Relaxed structures from a DFT study of the reaction O-H* + O-Al(iBu)2* → (O)2Al(iBu)* + isobutane (later ligand exchange; following O-H* + Al(iBu)3 → O-Al(iBu)2* + isobutane; the grafted Al is bonded to one O and one OH of the surface) on hydroxylated α-Al2O3(0001), with 15.3 bridging OH per nm²

They can include metastable forms, forms that only their symmetry keeps from distorting, and reference structures, such as a clean host or a free molecule. Many lattices were held, and may come from another functional. Learned potentials proposed many of the starting structures, and made any amorphous part.

A slab (50 Al, 8 C, 38 H and 84 O atoms), relaxed in r2SCAN+rVV10 with the first 35 atoms held:
180
Lattice="12.5758 0 0 -6.2879 10.891 0 0 0 25" pbc="T T F"
Al 0.001 0 6
Al 8.085 1.556 6
Al 3.594 3.112 6
Al -0.897 4.668 6
Al 7.187 6.224 6
Al 2.696 7.78 6
Al -1.796 9.335 6
O 11.002 0.59 6.137
O 1.299 1.069 6.137
O 3.871 1.453 6.137
O 6.511 2.146 6.137
O 9.383 2.625 6.137
O -0.621 3.009 6.137
O 2.019 3.702 6.137
O 4.892 4.181 6.137
O 7.464 4.565 6.137
O -2.472 5.258 6.137
O 0.401 5.737 6.137
O 2.972 6.121 6.137
O 5.612 6.814 6.137
O -4.091 7.293 6.137
O -1.519 7.677 6.137
O 1.121 8.369 6.137
O 3.994 8.848 6.137
O 6.565 9.233 6.137
O -3.37 9.925 6.137
O -0.498 10.404 6.137
O 2.074 10.788 6.137
Al 5.39 1.038 7.002
Al 0.899 2.594 7.002
Al 8.984 4.149 7.002
Al 4.492 5.705 7.002
Al 0.001 7.261 7.002
Al -4.49 8.817 7.002
Al 3.594 10.373 7.002
Al 2.696 0.517 7.278
Al 10.778 2.073 7.28
Al 6.291 3.629 7.277
Al 1.796 5.191 7.277
Al -2.694 6.744 7.279
Al 5.39 8.298 7.277
Al 0.898 9.855 7.28
O 4.271 0.071 8.28
O 6.785 0.561 8.276
O 9.599 0.933 8.28
O -0.216 1.625 8.286
O 2.294 2.118 8.282
O 5.105 2.487 8.277
O 7.872 3.176 8.282
O 10.387 3.665 8.285
O 0.612 4.041 8.279
O 3.375 4.733 8.276
O 5.892 5.225 8.271
O 8.706 5.596 8.278
O -1.112 6.288 8.28
O 1.396 6.782 8.279
O 4.212 7.157 8.269
O 6.974 7.844 8.277
O -3.095 8.339 8.272
O -0.286 8.712 8.275
O 2.479 9.405 8.276
O 4.992 9.895 8.274
O -4.776 10.269 8.277
Al 3.597 3.115 9.138
Al -0.897 4.67 9.145
Al 7.194 6.219 9.148
Al 6.286 10.885 9.146
Al 8.084 1.551 9.159
Al 2.698 7.789 9.156
Al -1.797 9.334 9.155
Al 5.385 1.037 9.609
Al 0.897 2.588 9.603
Al 8.983 4.142 9.613
Al 4.504 5.71 9.591
Al -0.006 7.269 9.615
Al -4.491 8.811 9.605
Al 3.583 10.371 9.611
O 4.704 4.071 10.441
O 2.991 6.368 10.423
O 5.806 6.695 10.45
O -1.537 7.893 10.449
O 8.356 0.128 10.46
O 11.186 0.471 10.466
O 1.106 0.96 10.47
O 3.848 1.689 10.466
O 6.69 2.036 10.466
O 9.201 2.518 10.474
O -0.595 3.22 10.505
O 2.172 3.608 10.48
O 7.462 4.783 10.458
O -2.276 5.132 10.469
O 0.219 5.608 10.465
O 8.3 7.18 10.461
O 1.304 8.264 10.459
O 3.808 8.745 10.456
O 6.561 9.447 10.455
O -3.188 9.809 10.458
O -0.696 10.304 10.455
Al 1.837 5.28 11.316
Al 2.69 0.503 11.367
Al 10.778 2.051 11.397
Al 6.288 3.623 11.387
Al -2.701 6.738 11.39
Al 5.384 8.279 11.378
Al 0.894 9.86 11.405
Al 8.056 1.566 11.737
Al 3.575 3.144 11.689
Al -0.908 4.655 11.71
Al 7.158 6.234 11.713
Al -1.796 9.353 11.727
Al 6.251 10.862 11.712
Al 2.668 7.804 11.755
O 3.159 4.671 12.536
O -1.315 6.188 12.528
O 4.234 7.304 12.528
O 4.042 0.008 12.603
O 6.906 0.449 12.583
H 4.811 0.605 12.648
O 9.607 1.096 12.566
O 2.365 2.082 12.621
O 5.084 2.664 12.568
O 7.65 3.093 12.627
O -2 3.52 12.626
O 6.028 5.104 12.591
H 3.883 5.318 12.61
O 8.69 5.76 12.566
O 1.581 6.669 12.601
O 6.766 7.755 12.616
H -0.001 8.01 12.639
O -2.944 8.226 12.599
H 7.528 8.361 12.626
O -0.264 8.943 12.593
O 2.287 9.34 12.611
O 5.13 9.749 12.598
H 3.042 9.952 12.632
O -4.764 10.448 12.551
O -0.426 1.481 12.652
H 0.433 1.925 12.659
H 8.392 3.722 12.657
O 0.61 4.38 12.845
H 1.085 3.534 12.949
H 7.144 0.082 13.439
H -1.595 3.208 13.44
H 6.394 4.835 13.439
H 5.482 9.462 13.445
H 9.753 1.31 13.488
H 2.75 1.791 13.456
H 5.244 2.929 13.475
H 8.824 6.008 13.482
H -1.129 6.383 13.456
H 4.389 7.479 13.458
H -2.643 8.062 13.497
H -4.567 10.604 13.474
Al 1.21 5.755 14.054
H 4.347 5.643 14.532
H -2.222 4.894 14.758
H -0.796 7.507 14.796
H 3.067 7.718 15.137
H 2.66 3.935 15.17
C -0.161 6.698 15.203
C 2.483 5.001 15.388
C 3.847 5.699 15.507
H -2.936 6.364 15.451
C -2.325 5.476 15.679
H 0.604 7.285 15.746
C 3.686 7.178 15.866
H 4.656 7.685 15.932
C -0.978 5.919 16.248
H 4.928 3.963 16.252
H 9.683 4.877 16.399
H 2.012 5.021 16.385
H -0.424 5.011 16.531
C 4.772 5.016 16.514
H 5.754 5.503 16.562
H 3.195 7.285 16.84
H -1.747 7.66 17.281
H 4.337 5.039 17.519
C -1.209 6.734 17.519
H -0.258 7.016 17.982
H -1.798 6.182 18.259

A slab (50 Al, 8 C, 38 H and 84 O atoms), relaxed in r2SCAN+rVV10 with the first 35 atoms held:
180
Lattice="12.5758 0 0 -6.2879 10.891 0 0 0 25" pbc="T T F"
Al 0.001 0 6
Al 8.085 1.556 6
Al 3.594 3.112 6
Al -0.897 4.668 6
Al 7.187 6.224 6
Al 2.696 7.78 6
Al -1.796 9.335 6
O 11.002 0.59 6.137
O 1.299 1.069 6.137
O 3.871 1.453 6.137
O 6.511 2.146 6.137
O 9.383 2.625 6.137
O -0.621 3.009 6.137
O 2.019 3.702 6.137
O 4.892 4.181 6.137
O 7.464 4.565 6.137
O -2.472 5.258 6.137
O 0.401 5.737 6.137
O 2.972 6.121 6.137
O 5.612 6.814 6.137
O -4.091 7.293 6.137
O -1.519 7.677 6.137
O 1.121 8.369 6.137
O 3.994 8.848 6.137
O 6.565 9.233 6.137
O -3.37 9.925 6.137
O -0.498 10.404 6.137
O 2.074 10.788 6.137
Al 5.39 1.038 7.002
Al 0.899 2.594 7.002
Al 8.984 4.149 7.002
Al 4.492 5.705 7.002
Al 0.001 7.261 7.002
Al -4.49 8.817 7.002
Al 3.594 10.373 7.002
Al 2.693 0.516 7.282
Al 10.777 2.072 7.281
Al 6.296 3.628 7.277
Al 1.794 5.19 7.271
Al -2.694 6.743 7.278
Al 5.393 8.299 7.277
Al 0.898 9.856 7.278
O 4.268 0.078 8.282
O 6.786 0.559 8.274
O 9.601 0.927 8.282
O -0.217 1.626 8.286
O 2.292 2.127 8.293
O 5.111 2.492 8.285
O 7.871 3.168 8.282
O 10.383 3.656 8.277
O 0.613 4.044 8.291
O 3.381 4.727 8.282
O 5.895 5.221 8.281
O 8.701 5.592 8.271
O -1.122 6.293 8.264
O 1.402 6.781 8.27
O 4.22 7.156 8.262
O 6.974 7.841 8.279
O -3.101 8.345 8.269
O -0.29 8.718 8.27
O 2.482 9.404 8.273
O 4.994 9.892 8.278
O -4.779 10.272 8.277
Al 3.606 3.109 9.146
Al 2.704 7.792 9.133
Al 8.089 1.54 9.163
Al -0.927 4.668 9.162
Al 7.213 6.221 9.154
Al -1.81 9.343 9.155
Al 6.287 10.887 9.155
Al 5.391 1.032 9.612
Al 0.876 2.595 9.608
Al 8.981 4.126 9.618
Al 4.537 5.704 9.579
Al -0.044 7.302 9.592
Al -4.487 8.799 9.612
Al 3.593 10.371 9.622
O -2.297 5.12 10.445
O 0.163 5.643 10.396
O 3.026 6.351 10.391
O -1.561 7.92 10.426
O 1.315 8.238 10.442
O 8.354 0.1 10.466
O 11.199 0.466 10.475
O 1.104 0.975 10.472
O 3.848 1.709 10.463
O 6.697 2.02 10.466
O 9.205 2.499 10.477
O -0.59 3.244 10.519
O 2.195 3.644 10.514
O 4.693 4.088 10.497
O 7.454 4.764 10.457
O 5.813 6.686 10.459
O 8.303 7.17 10.473
O 3.821 8.731 10.459
O 6.57 9.436 10.463
O -3.204 9.825 10.463
O -0.694 10.301 10.451
Al 1.749 5.322 11.079
Al 2.686 0.53 11.365
Al 10.802 2.07 11.414
Al 6.308 3.598 11.391
Al -2.653 6.721 11.437
Al 5.408 8.266 11.386
Al 0.879 9.805 11.418
Al 8.067 1.526 11.739
Al 3.6 3.143 11.732
Al 7.17 6.196 11.715
Al 2.696 7.784 11.725
Al -1.81 9.362 11.722
Al 6.274 10.846 11.728
Al -0.958 4.775 11.791
O 1.648 6.559 12.488
O 4.056 0.03 12.576
O 6.913 0.402 12.588
H 4.835 0.613 12.618
O 9.617 1.077 12.566
O 2.366 2.103 12.608
O 5.119 2.621 12.556
O 7.663 3.063 12.629
H 1.053 3.377 12.627
O -2.001 3.531 12.63
O 6.029 5.07 12.609
O 8.688 5.74 12.561
O -1.321 6.273 12.581
O 4.245 7.283 12.552
O 6.766 7.704 12.64
H -0.286 7.886 12.621
O -3.009 8.286 12.63
O -0.297 8.872 12.57
O 2.282 9.289 12.615
O 5.16 9.716 12.611
H 3.023 9.918 12.643
O -4.744 10.576 12.622
O -0.452 1.444 12.674
H 8.418 3.679 12.651
O 0.702 4.286 12.721
H 7.62 8.159 12.674
H 0.403 1.851 12.847
H 4.074 5.204 12.813
O 3.294 4.602 12.87
H -4.305 9.769 12.915
H 2.647 1.68 13.429
H 6.44 4.803 13.437
H -2.561 7.964 13.426
H 7.137 0.047 13.453
H 9.788 1.267 13.488
H 5.317 2.81 13.474
H -1.687 3.289 13.504
H 8.942 5.901 13.471
H 4.381 7.58 13.454
H 5.547 9.47 13.456
Al 1.826 5.354 13.697
H -2.116 5.846 14.801
H 2.609 8.012 14.792
H -0.679 7.857 14.979
H 4.081 5.992 15.363
H -3.571 6.671 15.421
H -2.061 8.824 15.512
C 1.995 5.457 15.625
C -2.669 6.111 15.712
C 2.977 7.779 15.798
C -1.248 8.171 15.859
H 2.099 4.436 16.022
C 3.238 6.289 16.012
H 3.88 8.373 15.981
H 1.112 5.88 16.12
H 9.572 5.197 16.213
H 2.209 8.126 16.499
H -0.594 8.783 16.488
C -1.807 6.978 16.627
H -0.96 6.365 16.967
C 3.669 6.025 17.452
H 3.907 4.969 17.608
H -3.443 8.048 17.554
H 4.551 6.616 17.723
C -2.589 7.429 17.854
H 2.861 6.292 18.142
H -2.979 6.578 18.42
H -1.967 8.027 18.527

A slab (50 Al, 4 C, 28 H and 84 O atoms), relaxed in r2SCAN+rVV10 with the first 35 atoms held:
166
Lattice="12.5758 0 0 -6.2879 10.891 0 0 0 25" pbc="T T F"
Al 0.001 0 6
Al 8.085 1.556 6
Al 3.594 3.112 6
Al -0.897 4.668 6
Al 7.187 6.224 6
Al 2.696 7.78 6
Al -1.796 9.335 6
O 11.002 0.59 6.137
O 1.299 1.069 6.137
O 3.871 1.453 6.137
O 6.511 2.146 6.137
O 9.383 2.625 6.137
O -0.621 3.009 6.137
O 2.019 3.702 6.137
O 4.892 4.181 6.137
O 7.464 4.565 6.137
O -2.472 5.258 6.137
O 0.401 5.737 6.137
O 2.972 6.121 6.137
O 5.612 6.814 6.137
O -4.091 7.293 6.137
O -1.519 7.677 6.137
O 1.121 8.369 6.137
O 3.994 8.848 6.137
O 6.565 9.233 6.137
O -3.37 9.925 6.137
O -0.498 10.404 6.137
O 2.074 10.789 6.137
Al 5.391 1.038 7.002
Al 0.899 2.594 7.002
Al 8.984 4.149 7.002
Al 4.492 5.705 7.002
Al 0.001 7.261 7.002
Al -4.491 8.817 7.002
Al 3.594 10.373 7.002
Al 2.694 0.521 7.279
Al 10.782 2.076 7.278
Al 6.287 3.633 7.279
Al 1.797 5.186 7.28
Al -2.695 6.74 7.278
Al 5.39 8.297 7.279
Al 0.9 9.854 7.275
O 4.28 0.065 8.283
O 6.787 0.557 8.281
O 9.602 0.933 8.272
O -0.215 1.622 8.278
O 2.297 2.113 8.276
O 5.106 2.486 8.279
O 7.867 3.179 8.277
O 10.379 3.672 8.275
O 0.614 4.041 8.273
O 3.377 4.735 8.278
O 5.888 5.226 8.276
O 8.697 5.599 8.276
O -1.117 6.293 8.28
O 1.396 6.785 8.275
O 4.208 7.156 8.276
O 6.972 7.845 8.281
O -3.093 8.335 8.278
O -0.287 8.714 8.274
O 2.48 9.403 8.277
O 4.994 9.894 8.276
O -4.772 10.266 8.277
Al 0.007 0.002 9.15
Al 8.093 1.56 9.142
Al -1.798 9.329 9.135
Al 3.589 3.114 9.151
Al -0.897 4.663 9.155
Al 7.185 6.22 9.154
Al 2.698 7.778 9.153
Al 5.385 1.044 9.606
Al 0.895 2.602 9.612
Al 8.979 4.156 9.608
Al 4.485 5.706 9.611
Al -0.005 7.249 9.601
Al -4.499 8.81 9.61
Al 3.608 10.368 9.598
O 8.377 0.136 10.439
O 0.205 5.616 10.444
O 1.286 8.275 10.447
O 11.187 0.478 10.461
O 1.11 0.965 10.462
O 3.869 1.674 10.462
O 6.694 2.029 10.468
O 9.193 2.523 10.46
O -0.629 3.23 10.462
O 2.202 3.592 10.464
O 4.706 4.073 10.458
O 7.458 4.788 10.461
O -2.293 5.145 10.462
O 2.962 6.345 10.456
O 5.796 6.701 10.463
O 8.303 7.183 10.469
O -1.513 7.913 10.478
O 3.798 8.738 10.46
O 6.562 9.456 10.462
O -3.187 9.822 10.453
O -0.675 10.295 10.484
Al 0.95 9.877 11.305
Al 2.687 0.526 11.385
Al 10.779 2.073 11.381
Al 6.284 3.633 11.387
Al 1.784 5.205 11.421
Al -2.682 6.723 11.413
Al 5.38 8.294 11.391
Al 12.548 0.016 11.717
Al 8.061 1.587 11.712
Al 3.568 3.143 11.713
Al -0.935 4.695 11.727
Al 7.161 6.247 11.723
Al 2.662 7.754 11.733
Al -1.847 9.358 11.683
O 6.957 0.402 12.604
H 4.804 0.629 12.631
O 9.593 1.094 12.56
O -0.43 1.537 12.622
O 2.45 1.997 12.602
H 0.318 2.161 12.639
O 5.109 2.646 12.563
O 7.653 3.093 12.628
O 10.522 3.544 12.607
O 0.608 4.212 12.574
O 3.156 4.645 12.616
O 6.037 5.108 12.606
O 8.697 5.766 12.569
O -1.305 6.225 12.595
O 1.512 6.681 12.573
O 4.216 7.316 12.552
O 6.756 7.769 12.623
O -2.965 8.239 12.583
H 7.506 8.389 12.635
O 2.255 9.312 12.585
O 5.126 9.78 12.597
H 3.028 9.906 12.63
O -4.771 10.44 12.566
O -2.205 10.865 12.624
H 8.41 3.706 12.651
H 3.875 5.295 12.683
O -0.311 8.872 12.699
Al 0.009 7.121 13.308
H 7.459 0.118 13.377
H 2.831 1.739 13.445
H -1.647 3.266 13.432
H 6.428 4.83 13.439
H -0.248 9.497 13.433
H 5.486 9.492 13.44
H 9.768 1.365 13.462
H 5.265 2.926 13.466
H 0.883 4.399 13.475
H 8.9 5.952 13.485
H 4.361 7.478 13.485
H -2.724 8.035 13.489
H -4.626 10.723 13.469
H 2.12 5.562 14.824
H 2.449 8.11 14.876
C -0.139 7.21 15.285
H -0.901 6.463 15.564
H -0.585 8.174 15.589
C 1.727 5.598 15.847
C 2.15 8.066 15.929
H 0.984 4.799 15.967
C 1.114 6.966 16.142
H 1.744 9.049 16.194
H 2.557 5.375 16.526
H 3.045 7.898 16.538
H 0.833 6.979 17.207

A slab (50 Al, 4 C, 28 H and 84 O atoms), relaxed in r2SCAN+rVV10 with the first 35 atoms held:
166
Lattice="12.5758 0 0 -6.2879 10.891 0 0 0 25" pbc="T T F"
Al 0.001 0 6
Al 8.085 1.556 6
Al 3.594 3.112 6
Al -0.897 4.668 6
Al 7.187 6.224 6
Al 2.696 7.78 6
Al -1.796 9.335 6
O 11.002 0.59 6.137
O 1.299 1.069 6.137
O 3.871 1.453 6.137
O 6.511 2.146 6.137
O 9.383 2.625 6.137
O -0.621 3.009 6.137
O 2.019 3.702 6.137
O 4.892 4.181 6.137
O 7.464 4.565 6.137
O -2.472 5.258 6.137
O 0.401 5.737 6.137
O 2.972 6.121 6.137
O 5.612 6.814 6.137
O -4.091 7.293 6.137
O -1.519 7.677 6.137
O 1.121 8.369 6.137
O 3.994 8.848 6.137
O 6.565 9.233 6.137
O -3.37 9.925 6.137
O -0.498 10.404 6.137
O 2.074 10.789 6.137
Al 5.391 1.038 7.002
Al 0.899 2.594 7.002
Al 8.984 4.149 7.002
Al 4.492 5.705 7.002
Al 0.001 7.261 7.002
Al -4.491 8.817 7.002
Al 3.594 10.373 7.002
Al 2.694 0.521 7.278
Al 10.782 2.076 7.278
Al 6.288 3.632 7.278
Al 1.797 5.186 7.28
Al -2.695 6.74 7.278
Al 5.39 8.297 7.279
Al 0.901 9.854 7.275
O 4.28 0.065 8.282
O 6.788 0.558 8.281
O 9.602 0.933 8.272
O -0.215 1.622 8.277
O 2.297 2.113 8.275
O 5.106 2.486 8.279
O 7.867 3.179 8.277
O 10.379 3.672 8.275
O 0.614 4.041 8.273
O 3.377 4.735 8.277
O 5.889 5.227 8.276
O 8.698 5.599 8.277
O -1.117 6.293 8.279
O 1.396 6.785 8.275
O 4.209 7.156 8.277
O 6.972 7.845 8.281
O -3.093 8.335 8.278
O -0.286 8.713 8.274
O 2.481 9.402 8.277
O 4.994 9.894 8.277
O -4.772 10.266 8.277
Al 0.007 0.002 9.149
Al 8.093 1.561 9.142
Al -1.797 9.33 9.134
Al 3.589 3.114 9.151
Al -0.896 4.664 9.154
Al 7.186 6.22 9.155
Al 2.698 7.777 9.155
Al 5.386 1.044 9.605
Al 0.895 2.602 9.612
Al 8.98 4.156 9.608
Al 4.486 5.706 9.61
Al -0.005 7.249 9.6
Al -4.499 8.809 9.61
Al 3.607 10.367 9.599
O 8.376 0.135 10.441
O 0.205 5.615 10.442
O 1.286 8.275 10.448
O 11.187 0.477 10.461
O 1.109 0.966 10.461
O 3.869 1.674 10.461
O 6.695 2.029 10.468
O 9.193 2.522 10.46
O -0.63 3.229 10.459
O 2.205 3.592 10.461
O 4.707 4.073 10.459
O 7.459 4.788 10.461
O -2.292 5.145 10.464
O 2.963 6.345 10.455
O 5.798 6.701 10.463
O 8.304 7.183 10.47
O -1.514 7.912 10.477
O 3.797 8.738 10.463
O 6.562 9.456 10.462
O -3.188 9.823 10.452
O -0.676 10.296 10.481
Al 0.948 9.876 11.308
Al 2.686 0.528 11.382
Al 10.779 2.072 11.381
Al 6.285 3.633 11.387
Al 1.785 5.204 11.416
Al -2.681 6.723 11.414
Al 5.38 8.293 11.391
Al 12.548 0.016 11.717
Al 8.061 1.587 11.712
Al 3.569 3.143 11.713
Al -0.934 4.693 11.726
Al 7.162 6.247 11.725
Al 2.661 7.753 11.737
Al -1.85 9.36 11.68
O 6.957 0.404 12.604
H 4.807 0.628 12.629
O 9.594 1.093 12.559
O -0.43 1.536 12.622
O 2.452 1.995 12.603
H 0.316 2.161 12.64
O 5.11 2.647 12.563
O 7.655 3.093 12.627
O 10.521 3.543 12.604
H 8.413 3.705 12.65
O 0.613 4.199 12.558
O 3.153 4.642 12.619
O 6.04 5.108 12.607
O 8.699 5.766 12.57
O -1.3 6.222 12.602
O 1.509 6.674 12.569
O 4.216 7.314 12.553
O 6.757 7.77 12.624
O -2.961 8.237 12.585
H 7.508 8.389 12.635
O 2.252 9.308 12.595
O 5.127 9.779 12.599
H 3.025 9.902 12.635
O -4.77 10.441 12.565
O -2.205 10.866 12.623
H 3.868 5.296 12.692
O -0.312 8.88 12.685
Al 0.011 7.135 13.297
H 7.456 0.12 13.379
H 2.847 1.725 13.436
H -1.661 3.267 13.437
H 6.436 4.827 13.437
H -0.251 9.5 13.425
H 5.496 9.488 13.438
H 9.77 1.36 13.462
H 5.266 2.927 13.466
H 0.907 4.366 13.456
H 8.905 5.948 13.486
H 4.352 7.482 13.485
H -2.71 8.031 13.488
H -4.626 10.727 13.468
H -0.614 4.701 14.934
H 1.929 5.475 14.95
C -0.063 7.414 15.255
H -1.071 7.78 15.521
H 0.611 8.254 15.494
C -0.671 5.067 15.966
C 1.736 5.798 15.98
H -1.71 5.367 16.138
C 0.286 6.237 16.178
H 2.423 6.627 16.177
H -0.443 4.232 16.637
H 1.999 4.975 16.654
H 0.183 6.55 17.228

A slab (50 Al, 4 C, 28 H and 84 O atoms), relaxed in r2SCAN+rVV10 with the first 35 atoms held:
166
Lattice="12.5758 0 0 -6.2879 10.891 0 0 0 25" pbc="T T F"
Al 0.001 0 6
Al 8.085 1.556 6
Al 3.594 3.112 6
Al -0.897 4.668 6
Al 7.187 6.224 6
Al 2.696 7.78 6
Al -1.796 9.335 6
O 11.002 0.59 6.137
O 1.299 1.069 6.137
O 3.871 1.453 6.137
O 6.511 2.146 6.137
O 9.383 2.625 6.137
O -0.621 3.009 6.137
O 2.019 3.702 6.137
O 4.892 4.181 6.137
O 7.464 4.565 6.137
O -2.472 5.258 6.137
O 0.401 5.737 6.137
O 2.972 6.121 6.137
O 5.612 6.814 6.137
O -4.091 7.293 6.137
O -1.519 7.677 6.137
O 1.121 8.369 6.137
O 3.994 8.848 6.137
O 6.565 9.233 6.137
O -3.37 9.925 6.137
O -0.498 10.404 6.137
O 2.074 10.789 6.137
Al 5.391 1.038 7.002
Al 0.899 2.594 7.002
Al 8.984 4.149 7.002
Al 4.492 5.705 7.002
Al 0.001 7.261 7.002
Al -4.491 8.817 7.002
Al 3.594 10.373 7.002
Al 2.694 0.521 7.278
Al 10.782 2.076 7.278
Al 6.288 3.632 7.279
Al 1.797 5.186 7.28
Al -2.695 6.74 7.278
Al 5.39 8.297 7.279
Al 0.9 9.854 7.276
O 4.28 0.065 8.281
O 6.788 0.558 8.281
O 9.602 0.933 8.272
O -0.215 1.622 8.277
O 2.297 2.113 8.275
O 5.106 2.486 8.278
O 7.867 3.179 8.278
O 10.379 3.673 8.277
O 0.614 4.041 8.273
O 3.377 4.735 8.277
O 5.889 5.226 8.275
O 8.699 5.599 8.277
O -1.118 6.293 8.281
O 1.396 6.785 8.275
O 4.208 7.156 8.276
O 6.972 7.845 8.281
O -3.093 8.335 8.278
O -0.287 8.713 8.274
O 2.48 9.402 8.277
O 4.994 9.894 8.277
O -4.772 10.265 8.277
Al 0.007 0.002 9.149
Al 8.093 1.561 9.142
Al -1.797 9.33 9.133
Al 3.589 3.113 9.151
Al -0.896 4.664 9.156
Al 7.186 6.22 9.153
Al 2.698 7.778 9.155
Al 5.386 1.044 9.605
Al 0.895 2.602 9.612
Al 8.98 4.156 9.609
Al 4.485 5.705 9.61
Al -0.006 7.249 9.601
Al -4.499 8.809 9.61
Al 3.607 10.368 9.599
O 8.377 0.135 10.441
O 0.205 5.616 10.443
O 1.286 8.274 10.448
O 11.187 0.477 10.461
O 1.109 0.965 10.461
O 3.869 1.673 10.461
O 6.695 2.029 10.469
O 9.193 2.523 10.461
O -0.629 3.23 10.461
O 2.205 3.591 10.461
O 4.707 4.072 10.457
O 7.458 4.787 10.46
O -2.293 5.146 10.47
O 2.964 6.344 10.455
O 5.797 6.701 10.461
O 8.304 7.183 10.47
O -1.515 7.911 10.479
O 3.797 8.739 10.462
O 6.562 9.456 10.462
O -3.188 9.823 10.451
O -0.676 10.296 10.48
Al 0.948 9.876 11.307
Al 2.687 0.526 11.382
Al 10.78 2.073 11.382
Al 6.285 3.633 11.385
Al 1.786 5.204 11.418
Al -2.682 6.722 11.423
Al 5.38 8.294 11.389
Al 12.548 0.016 11.717
Al 8.061 1.587 11.713
Al 3.569 3.142 11.713
Al -0.93 4.694 11.73
Al 7.159 6.246 11.719
Al 2.661 7.752 11.737
Al -1.849 9.358 11.679
O 6.96 0.402 12.607
H 4.806 0.629 12.626
O 9.594 1.094 12.559
O -0.429 1.536 12.623
O 2.453 1.994 12.602
H 0.317 2.162 12.64
O 5.111 2.643 12.56
O 7.653 3.094 12.628
O 10.525 3.544 12.608
O 0.617 4.2 12.561
O 3.154 4.641 12.619
O 6.034 5.108 12.601
O 8.691 5.768 12.574
O -1.294 6.222 12.611
O 1.511 6.673 12.571
O 4.217 7.315 12.551
O 6.756 7.769 12.623
O -2.959 8.238 12.586
H 7.506 8.389 12.633
O 2.254 9.307 12.595
O 5.128 9.779 12.599
H 3.029 9.898 12.634
O -4.77 10.439 12.565
O -2.204 10.865 12.621
H 8.409 3.708 12.655
H 3.87 5.293 12.691
O -0.305 8.881 12.677
Al 0.016 7.14 13.304
H 7.465 0.115 13.377
H 2.843 1.727 13.439
H -1.652 3.26 13.436
H 6.419 4.827 13.435
H -0.247 9.503 13.415
H 5.5 9.486 13.435
H 9.77 1.358 13.463
H 5.271 2.919 13.464
H 0.91 4.387 13.455
H 8.847 5.984 13.495
H 4.354 7.486 13.483
H -2.738 8.046 13.5
H -4.625 10.725 13.468
H -0.612 4.699 14.931
H -2.461 6.302 14.92
C 0.048 7.411 15.274
H -0.267 8.441 15.515
H 1.112 7.377 15.558
C -0.316 5.004 15.942
H 0.769 4.883 16.034
C -2.24 6.594 15.953
H -2.574 7.626 16.106
C -0.737 6.452 16.18
H -0.795 4.317 16.647
H -2.821 5.948 16.62
H -0.535 6.689 17.236
